transition-state theory on optB88-vdW//r²SCAN+rVV10 predicts that the reaction Hf(NMe2)4 → Hf(NMe2)3* + NMe2* (Hf(NMe2)4 = tetrakis(dimethylamido)hafnium) on pristine (100) surface of TiN (surface cell area 1.16 nm², p = 10 Pa) (remark: r2SCAN+rVV10 missed its lab check on sticking probabilities; crowded by its periodic images; the product can fall back, so it assumes a further step that takes 1 s; with estimated vibrations) has a log10 of the net rate per site in s⁻¹, ignoring competing reactions (150 °C) of -7.8, a log10 of the net rate per site in s⁻¹, ignoring competing reactions (250 °C) of -6.6, a log10 of the net rate per site in s⁻¹, ignoring competing reactions (350 °C) of -5.8 and a log10 of the net rate per site in s⁻¹, ignoring competing reactions (450 °C) of -6.0.
LAK on r²SCAN geometries gives an O atom (bonded to 1 In and 2 Ga at 1.79 to 2.11 Å) in amorphous In-Ga mixed oxide with a molar In-to-Ga ratio of 3:1 (sample 3, generated by quenching, no defect introduced) (remark: such values missed their lab check; a learned potential made the glass) a quadrupole coupling C_Q of ¹⁷O of 4.59 MHz.
transition-state theory on r²SCAN+rVV10 gives dichlorobis(cyclopentadienyl)hafnium adsorbed on a full inhibitor layer of acetic acid (bound by AcOH → C2H3O2* + ½ H2; 7.4 per nm²) on clean tungsten (110) surface (lateral cell area: 1.48 nm²) (remark: not checked against measurements; with estimated vibrations) a log10 of the rate constant of molecular desorption in s⁻¹ (150 °C) of 12.4.
LDA predicts that Si-doped m-Hf0.5Zr0.5O2 (P21/c), 18.8 cat% Si (0 GPa, Hf13Zr13Si6O64 quasirandom supercell, single configuration) has a mean static permittivity (at fixed strain) of 18.0, a lowest principal static permittivity (at fixed strain) of 16.2, a middle principal static permittivity (at fixed strain) of 18.5 and a highest principal static permittivity (at fixed strain) of 19.3.
ωB97M-V/SMD//B3LYP-D4 predicts that hydrolysis of the Si–Ge bond in the SiGe cluster model Si(GeH3)3-GeH3 by H2O in aqueous solution (in neat water with 3 additional explicit waters, direct route without adduct formation) (remark: this method missed its lab check; rough, as its top isn't a saddle; ωB97M-V's barriers for Ge and SiGe are far above those from measured etch rates) has a Gibbs energy barrier at 25 °C (largest rise from the reactants or any minimum reached first) of 136.5 kJ/mol and a log10 of the Eyring rate per bond in s⁻¹ (25 °C, in pure water) of -11.1.
LAK on r²SCAN geometries predicts that an O atom (bonded to 3 In and 1 Zn at 1.97 to 2.21 Å) in amorphous InGaZnO4 (defect-free, quenched sample 3) (remark: such values missed their lab check; a learned potential made the glass) has a quadrupole coupling C_Q of ¹⁷O of 2.86 MHz.
PBEsol gives Ti at the Cu(111)/TiN(111) coincidence interface with N-terminated TiN (1 solute per 0.66 nm², 4:3 surface unit cell match, twist angle 30°, TiN strain -2.4% and -2.4%) (remark: the same calculation in r2SCAN missed its lab check; an idealized interface, with no sites tried inside the TiN; the two sides sheared, so it depends on the coverage) a Rice-Wang change in the work of separation per solute atom (negative if embrittling) (solute on the Cu fracture surface) of 2.73 eV.
LAK + Boltzmann transport with a constant mean free path gives tetragonal calcium germanide Ca5Ge3 [I4/mcm] (geometry optimized at the r²SCAN level) (remark: not checked against measurements; the structure isn't fully relaxed; its Fermi surface is small, so slight doping could change this greatly) a transverse orbital magnetoresistance Δρ/ρ (averaged over three axes, with field times mean free path at 100 T nm) of 2.4 %, a transverse orbital magnetoresistance Δρ/ρ (averaged over three axes, with field times mean free path at 1000 T nm) of 120 %, a longitudinal orbital magnetoresistance Δρ/ρ (averaged over three axes, with field times mean free path at 100 T nm) of 0.49 % and a longitudinal orbital magnetoresistance Δρ/ρ (averaged over three axes, with field times mean free path at 1000 T nm) of 5.9 %.
PBEsol at r²SCAN's lattice gives the N–vacancy pair (N_Si–V_Si) in silicon-I (charge +1, C3v symmetry, local vibrational mode: the only one, 2-fold degenerate) a harmonic wavenumber (64-site cell, one k-point) of 668 cm-1.
RPBE-D3//r²SCAN+rVV10 predicts that TiCl4 on the unpassivated (10-10) face of wurtzite ZnO (coverage 0.75 per nm², reacted: split into TiCl3 (on O and Zn) and Cl (on Zn), 1 Ti-Cl bond opened) (remark: not checked against measurements; other products may be lower) has a reactive adsorption energy from the gas (negative if exothermic) of -3.06 eV.
r²SCAN + Kubo-Greenwood on PBEsol geometries gives randomly placed Si vacancies in MoSi2 [I4/mmm] (5.8 per 100 lattice sites, or 9% of the Si sites, atoms at rest, averaged over directions) (remark: not checked against measurements; the host has few or slow carriers, so it may be off severalfold) a residual resistivity of 200 μΩ cm and a residual resistivity per defect concentration of 34 μΩ cm per % of sites.
B3LYP-D4/C-PCM predicts that the second intermediate in the aqueous cleavage of the Si-O bond of Si(OH)F2-OSiH3 (a cluster model of SiO2) by HF with H3PO4 (3 further explicit waters, etchant at 1 mol/L, its parts already together, associative path; at this point: adduct) has a Si-O distance (bond to the leaving group) of 1.885 Å.
r²SCAN+rVV10//rev-vdW-DF2 gives the reaction AlH3(N(CH3)3)* → AlH2(N(CH3)3)* + H* on Al-terminated γ-TiAl(110) (remark: the same calculation in rev-vdW-DF2 missed its lab check; the slab's lower magnetic state isn't used) an activation barrier from the adsorbed reactant of 0.23 eV and an energy of the transition state relative to the gas-phase reactant of -1.94 eV.
rev-vdW-DF2//r²SCAN+rVV10 gives the reaction Mo(cht)(CO)3 → Mo(cht)(CO)2* + CO (Mo(cht)(CO)3 = tricarbonyl(cycloheptatriene)molybdenum) at a full inhibitor layer of acetylacetone (enol) (bound by Hacac + NH2* → C5H7O2* + NH3; 3.4 per nm²) on amorphous Si3N4 with 4.3×10¹⁴ cm⁻² NH2 and 4.3×10¹⁴ cm⁻² NH (lateral cell area: 1.16 nm²) (remark: not checked against measurements; from a constrained structure, not a true saddle; its edge-sharing tetrahedra may be unusually reactive; one patch of a glass that a learned potential made; the slab has a lower form) a transition-state energy (relative to the separated reactants) of 5.90 eV, an activation barrier (from the adsorbed state) of 6.48 eV and a shift of the transition-state energy by the inhibitor (inhibited less uninhibited surface, each at its best site) of 5.17 eV.
HSE06 on r²SCAN geometries gives an In atom (neighbours O at 2.12, 2.13, 2.15, 2.22 and 2.26 Å; H at 1.83 Å; nearest metal Ga at 3.06 Å; 1.83 Å from the defect) at interstitial H (charge -1; as H on metal; nearest metals In at 1.8 Å, Ga at 2.3 Å, Ga at 2.9 Å, In at 3.0 Å and Ga at 3.2 Å) in amorphous In-Ga mixed oxide with a molar In-to-Ga ratio of 1:1 (remark: such values missed their lab check, which had only other elements; a learned potential made the glass; usually not the lowest form at this charge) a quadrupole coupling C_Q of ¹¹⁵In of -184 MHz and a field-gradient asymmetry η of 0.41.
r²SCAN+rVV10 gives a free-standing (100) slab of polar orthorhombic (Pca21) ZrO2 with 6 cation layers (polar axis along c, under -3% biaxial strain, clean surfaces) (remark: not checked against measurements) a spacing between cation layers 1 and 2 (counted from the surface, mean of both faces) of 2.743 Å, a spacing between cation layers 2 and 3 (counted from the surface, mean of both faces) of 2.714 Å and a spacing between cation layers 3 and 4 (counted from the surface, mean of both faces) of 2.705 Å.
ωB97M-V/SMD//B3LYP-D4 predicts that aqueous [PH(O)2-OCH2CH3]⁻ (before any attack on the bond shown by the dash) has a P-O Wiberg bond order (bond to the leaving group) of 0.68, an intrinsic atomic orbital charge on the central P of 1.96 e, an intrinsic atomic orbital charge on the leaving O of -0.75 e, a HOMO energy of -10.145 eV and a LUMO energy (may be a diffuse state) of 1.295 eV.
binary-encounter-Bethe (BEB) theory on Hartree-Fock orbitals with an ωB97M-V threshold predicts that gaseous Al(EtCp)Me2 (name: (ethylcyclopentadienyl)dimethylaluminium) (remark: not checked against measurements) has a peak total electron-impact ionization cross section of 24.7 Å² and an electron energy at the peak of the ionization cross section of 72 eV.
optB88-vdW//rev-vdW-DF2 gives an adlayer of CO on Ru/Si-terminated CsCl-type RuSi(110) (0.97 nm² cell) (remark: not checked against measurements; a forced packing, past saturation) a mean adsorption energy per adsorbate (negative if bound) (13.4 per nm²) of -0.80 eV and a mean adsorption energy per adsorbate (negative if bound) (14.4 per nm²) of -0.63 eV.
a collision-limit estimate on CCSD(T)//PBE0-D3(BJ) predicts that the gas-phase reaction Ti(NMe2)3(dmae) → Ti(NMe2)3 + dmae (dmae: 2-dimethylaminoethoxo) (remark: not checked against measurements) has a log10 of an upper bound on the high-pressure rate constant in s⁻¹ (200 °C) of -30.9, a log10 of an upper bound on the high-pressure rate constant in s⁻¹ (300 °C) of -21.8 and a log10 of an upper bound on the high-pressure rate constant in s⁻¹ (400 °C) of -15.4.
r²SCAN+rVV10 predicts that polar Pca2₁ Hf0.5Zr0.5O2 containing La on 6.25% of cation sites together with compensating O-site vacancies on 1.56% of O sites ((001) thin film under 0% biaxial strain, one quasirandom Hf15Zr15La2O63 supercell) has a mean Bader charge of La of 2.14 e, a mean Bader charge of Hf of 2.73 e, a mean Bader charge of Zr of 2.68 e and a mean Bader charge of O of -1.36 e.
r2SCAN predicts that F_O in amorphous In-Ga oxide (In:Ga = 1:2) (O site with original O–Ga bond lengths of 1.88, 1.94, 2.03 and 2.07 Å, E_F at the CBM, referenced to ½F2 and ½O2) (remark: a learned potential made the glass; not checked against measurements; one site in one model; includes a lasting rearrangement of the glass) has a formation energy (charge -1) of 0.91 eV.
r²SCAN on HSE06 geometries predicts that the vacancy–F complex (V_Ge–F_i) in zinc blende SiGe (an ordered alloy, charge -2, spin 1/2, about Cs symmetry, nucleus: Si with 4 Ge at 2.41 to 2.45 Å, 2.45 Å from the atom with the most spin, mean of 2 alike) has a net spin on the atom (in its Voronoi cell) of 0.059 electrons.
harmonic transition-state theory on r²SCAN+rVV10//rev-vdW-DF2 gives dissociation of adsorbed Mo((CH3)3CN) into Mo* and (CH3)3CN* on Mo(111) (remark: the same calculation in rev-vdW-DF2 missed its lab check on barriers) a log10 of the forward rate constant in s⁻¹ (200 °C) of 2.9, a log10 of the forward rate constant in s⁻¹ (300 °C) of 4.6, a log10 of the forward rate constant in s⁻¹ (400 °C) of 5.8 and a log10 of the backward rate constant in s⁻¹ (300 °C, per site at unit coverages) of 7.2.